Calculated properties

## LiNbO3-type ZnGeO3
DFT-PBE results
volume: 10 Å³ per atom

## InGaAlN3 (indium gallium aluminum nitride) (Cm), S replacing N (next to 3 Ga and 3 In), biaxial ε_∥ = +1.5% on (11-20), 8.33% S
DFT-PBE results
cell parameter a: 5.408 Å
cell parameter along the b axis: 3.159 Å
c-axis lattice parameter: 7.723 Å
average distance from the dopant site to its 6 nearest neighbors: 2.412 Å
volumetric strain based on volume per atom: 3.462 %

## Ti-Pd compound Ti3Pd5 (P4/mmm), (110) surface, film 4.7 angstroms in thickness
DFT-r2SCAN results
remark: doubtful: it includes the strain energy of another functional's geometry
surface energy σ: 1.6 J/m²

## AlInO3 (aluminum indium oxide) (R3c)
DFT-PBE results
ΔE_f: -2.2 eV atom⁻¹

## soda niter (NaNO3), neutral interstitial N, vs. pure elements, 30 atoms/cell
DFT-PBEsol results
remark: doubtful: it includes the strain energy of another functional's geometry
formation energy: 2.3 eV

## Ti-Cu compound TiCu (P4/mmm), (110) surface, film 3.7 angstroms in thickness
DFT (LDA) results
work function φ: 4.0 eV

## SnSSe (C2/m), Nb substituting for Sn (next to 2 S and 4 Se), 25% Nb
PBE+D3(BJ) results
calculated E_LUMO − E_HOMO: 0.000 eV

## KNa2Cl3 (potassium sodium chloride) (Immm), (010) surface, film 14.8 angstroms in thickness
WC results
surface energy σ: 0.2 J/m²

## SnZnPAs (11-20) surface (R3m), film 8.3 angstroms in thickness
DFT-PBEsol results
remark: doubtful: it includes the strain energy of another functional's geometry
surface energy σ: 0.6 J/m²

## CrGeTe2 (10-10) surface (P-3m1), film 3.6 angstroms in thickness
DFT (LDA) results
calculated band-gap energy: 0.0 eV

## Zr3N2 (zirconium nitride) (R-3c), (0001) surface, film 5.2 angstroms in thickness
DFT-PBEsol results
work function φ: 4.5 eV

## AlIn2PAs2 (010) surface (Cm), film 6.2 angstroms in thickness
RPBE results
remark: doubtful: it includes the strain energy of another functional's geometry
surface energy σ: 0.5 J/m²